compound & symmetry & case & theory & remark & result \\
\hline
In$_5$PdY$_3$ & P31m & Y$_{In}^{0}$ (9-fold site), 27-atom cell & DFT-PBEsol & - & electronic density of states near the Fermi level (within about 0.4 eV) 0.494 states/eV per atom \\
CNbTa$_3$ & C2/m & (1 1 0) surface plane, 12.5 Å film & vdW-DF3-opt2 & - & vacuum work function 3.85 eV \\
HfTe$_6$Ti & P1 & - & HSE06+D3(BJ) & doubtful: it includes the strain energy of another functional's geometry & enthalpy of formation -0.62 eV atom⁻¹ \\
GaNi$_4$Sc & F$\bar{4}$3m & Co$_{Ni}$, 1 in 16 & DFT-r2SCAN & - & a 6.699 Å; average nearest-neighbor distance at the 6-coordinate dopant site 2.356 Å; per-atom volume change ΔV/V$_0$ -0.150 % \\
Te$_4$Zr$_5$ & I4/m & Mn$_{Zr}$ (12-fold site), 1 in 15 & optPBE-vdW & - & electronic density of states near the Fermi level (within about 0.4 eV) 0.688 states/eV per atom; spin polarization near E$_F$ -3.74 %; total magnetization of the cell 2.676 μB; maximum site-projected spin moment 3.252 μB \\
GaPd$_8$Te$_2$ & P$\bar{1}$ & (1 0 0) surface plane, 8.1 Å film & r2SCAN+SOC & - & electronic density of states near the Fermi level (within about 0.2 eV) 0.523 states/eV per atom \\
ilmenite LiNbO$_3$ & - & Zn$_{Nb}$, 25% Zn & WC & - & total magnetization of the cell 3 μB; maximum site-projected spin moment 0.523 μB \\
Br$_6$Cs$_2$Ta & Fm$\bar{3}$m & - & DFT-HSE06 & - & calculated electronic band gap 0.00 eV \\
YSc2In3N6 & Pmm2 & Ge substituting for In (site 1 of 3), 1 in 6 & optB88-vdW & - & calculated widest band gap in the vicinity of the Fermi level 0.720 eV; calculated energy gap between occupied and unoccupied states 0.000 eV \\
InS$_2$Se$_2$Ta$_2$ & Imm2 & (1 0 0) surface plane, 6.8 Å film & r2SCAN+SOC & - & conduction band minimum below the vacuum level 4.42 eV \\
rhombohedral In2GaAlO6 & R-3 & - & DFT-HSE06 & - & enthalpy of formation -2.02 eV atom⁻¹ \\
Cs$_2$PdSeTe & Cm & Br$_{Te}$, 1 in 7 & r2SCAN+D3(BJ) & doubtful: it includes the strain energy of another functional's geometry & substitutional energy -0.40 eV \\